DFT results

DFT-r2SCAN run on Sr2AgAl4Ge3 (space group P-4m2) finished: resistivity times mean free path along worst axis = 116 ×10⁻¹⁶ Ω m²
DFT-r2SCAN run on orthorhombic Ni5YGe3 (space group Pnma) finished: electrons per atom (filled shells, Y 4d) = 2.3, band centre from the Fermi level (filled shells, Y 4d) = -3.06 eV, electrons per atom (filled shells, Ni 3d) = 8.9, band centre from the Fermi level (filled shells, Ni 3d) = -2.12 eV, electrons per atom (filled shells, Ge 4s) = 1.4, band centre from the Fermi level (filled shells, Ge 4s) = -9.63 eV
r²SCAN+U shifted to the HSE06 gap run on trigonal UAg2Cs3Br9 (space group P-3m1) finished: refractive index at 589 nm (across c) = 1.41, refractive index at 589 nm (along c) = 1.29
DFT-r2SCAN run on orthorhombic SnTi5 (space group Cmmm) finished: states at Fermi level with spin-orbit coupling = 0.60 per eV per atom
r²SCAN shifted to the HSE06 gap run on monoclinic Cu2LaO4 (space group C2/c) finished: refractive index at 589 nm (at 16° from c) = 2.98, refractive index at 589 nm (at 27° from a) = 3.33, refractive index at 589 nm (along b) = 4.18
r²SCAN shifted to the HSE06 gap run on monoclinic IrSbAs (space group P2_1/c) finished: refractive index at long wavelengths = 4.45, electronic permittivity = 19.8, refractive index at 589 nm = 4.82, birefringence at long wavelengths = 0.213, birefringence at 589 nm = 0.230, onset of direct absorption at 1 per μm = 1.21 eV
DFT-r2SCAN run on CrGa (space group R-3m) finished: elastic constant (C11) = 178 GPa, elastic constant (C12) = 52.1 GPa, elastic constant (C13) = 44.2 GPa, elastic constant (C33) = 167 GPa, elastic constant (C44) = 53.4 GPa, elastic constant (C14) = -10.5 GPa
DFT-r2SCAN run on monoclinic AuAg2Ba5 (space group C2/c) finished: mean Bader basin volume (Ba) = 39.5 Å³, mean Bader basin volume (Ag) = 54.0 Å³, mean Bader basin volume (Au) = 46.5 Å³
DFT-r2SCAN run on tetragonal Cu3Ni12Cr (space group P4/mmm) finished: mean Bader charge (Cr) = 0.87 e, mean Bader charge (Ni) = -0.08 e, mean Bader charge (Cu) = 0.04 e
DFT-r2SCAN run on monoclinic Sn3InSr2 (space group Cm) finished: width of hyperbolic range = 0.00 eV, mean interband ε2 from 800 to 2500 nm = 32
DFT-r2SCAN run on trigonal Sn2In6Mg (space group P-3m1) finished: colour CIELAB (L*) = 95, colour CIELAB (a*) = 0.00, colour CIELAB (b*) = 0.00, colour CIELAB (C*) = 0.00
DFT-r2SCAN run on hexagonal Al2Pd4HfLa (space group P-6m2) finished: interband ε2 (0.5 eV) = 77, interband ε2 (0.75 eV) = 34, interband ε2 (1 eV) = 24, interband ε2 (1.25 eV) = 17, interband ε2 (1.5 eV) = 13, interband ε2 (2 eV) = 9.2
DFT-r2SCAN run on hexagonal Zn2PdCa2P3 (space group P6_3/mmc) finished: colour CIELAB (L*) = 62, colour CIELAB (a*) = 5, colour CIELAB (b*) = -5, colour CIELAB (C*) = 8
DFT-r2SCAN run on monoclinic SnCa2SbO6 (space group P2_1/m) finished: unscreened plasma energy of free electrons = 2.31 eV, least unscreened plasma energy over polarisations = 1.26 eV, lowest plasmon = 1.65 eV, interband onset = 3.92 eV, width of clear window above plasmon = 2.27 eV, sunlight absorbed by an opaque piece = 74 %
DFT-r2SCAN run on Ti4MoN4 (space group I4/m) finished: plasma frequency = 3.56 eV, rms Fermi velocity = 4.22 ×10⁵ m/s, resistivity times mean free path = 17.7 ×10⁻¹⁶ Ω m², lowest plasma frequency = 2.45 eV, highest plasma frequency = 4.00 eV, resistivity times mean free path along best axis = 14.3 ×10⁻¹⁶ Ω m²
DFT-r2SCAN run on orthorhombic Au5LaSi2 (space group Immm) finished: states at the Fermi level = 0.31 per eV per atom
DFT-HSE06 run on Sr4NiFe3O12 (space group Im-3m) finished: theoretical band gap = 0.0 eV
r²SCAN+rVV10 run on Cs7Fe4S8 (space group Cc) finished: electrons per atom (filled shells, Cs 5p) = 6.0, band centre from the valence band top (filled shells, Cs 5p) = -8.98 eV, electrons per atom (filled shells, Fe 3d) = 6.4, band centre from the valence band top (filled shells, Fe 3d) = -3.19 eV, electrons per atom (filled shells, S 3p) = 5.1, band centre from the valence band top (filled shells, S 3p) = -2.61 eV
DFT-r2SCAN run on rhombohedral Cr4LaSe8 (space group R-3m) finished: log moment slope with log volume = 0.32, hydrostatic bulk modulus = 46.6 GPa
DFT-r2SCAN run on V2CoPd (space group P4/mmm) finished: permittivity at 633 nm (ε1) = -0.16, permittivity at 633 nm (ε2) = 31
DFT-r2SCAN run on orthorhombic TaZr3Si2 (space group Fmm2) finished: states at the Fermi level per eV per atom of its element (Zr 4d) = 0.52, states at the Fermi level per eV per atom of its element (Ta 5d) = 0.51, states at the Fermi level per eV per atom of its element (Si 3p) = 0.061
DFT-r2SCAN run on tetragonal GaNb (space group I4_1/amd) (remark: metallic, and in good metals electrons carry most of the heat) finished: bulk over shear modulus = 2.16, longitudinal sound speed = 5.76 km/s, transverse sound speed = 3.08 km/s, mean sound speed = 3.44 km/s, Debye temperature = 402 K, minimum lattice thermal conductivity = 1.0 W/(m K)
DFT-HSE06 run on K2CeBr2Cl4 (space group C2/m) finished: theoretical band gap = 3.0 eV
DFT-r2SCAN run on cubic HfCaF6 finished: bulk over shear modulus = 2.51, longitudinal sound speed = 5.15 km/s, transverse sound speed = 2.62 km/s, mean sound speed = 2.94 km/s, Debye temperature = 327 K, minimum lattice thermal conductivity = 0.81 W/(m K)
DFT-r2SCAN run on orthorhombic Lu2EuO4 (space group Pnma) finished: electron density of states mass = 0.89 m_e, effective density of conduction states at 300 K = 2.1e+19 per cm³, distance to the next conduction band of its spin = 0.46 eV, hole mass = 22 m_e, hole density of states mass = 20 m_e, effective density of valence states at 300 K = 2.2e+21 per cm³
r²SCAN+rVV10 run on orthorhombic PtY5Sb2 (space group Pnma) finished: mean Bader basin volume (Y) = 18.7 Å³, mean Bader basin volume (Pt) = 39.9 Å³, mean Bader basin volume (Sb) = 41.6 Å³
DFT-r2SCAN run on CuGa2O4 (space group P4122) finished: theoretical least direct gap = 1.14 eV
DFT-HSE06 run on monoclinic ReLiCl6 (space group C2/m) finished: theoretical least direct gap = 1.01 eV
DFT-r2SCAN run on monoclinic Ga5Co2Ti4 (space group P2/m) finished: elastic constant (C44) = 94.1 GPa, elastic constant (C55) = 70.7 GPa, elastic constant (C66) = 95.4 GPa, elastic constant (C15) = -21.2 GPa, elastic constant (C25) = 5.9 GPa, elastic constant (C35) = 9.8 GPa
DFT-r2SCAN run on tetragonal Zn9AgMn2 (space group P4/mmm) finished: states at the Fermi level per eV per atom of its element (Mn 3d) = 0.60, states at the Fermi level per eV per atom of its element (Ag 4d) = 0.031, states at the Fermi level per eV per atom of its element (Zn 3d) = 0.006
r²SCAN+SOC run on orthorhombic GaBa3Sb3 (space group Cmce) finished: valence spin splitting = 0.00 meV, valence spin splitting coefficient α = 0.00 eV Å, conduction spin splitting = 0.00 meV, conduction spin splitting coefficient α = 0.00 eV Å
r²SCAN+rVV10 run on Na2CaCeTe4 (space group P2/m) finished: field gradient Vzz (Ca) = 0.39 ×10²¹ V/m², field gradient's asymmetry (Ca) = 0.01, quadrupole coupling size (Ca) = 0.387 MHz, highest NQR line (Ca) = 0.083 MHz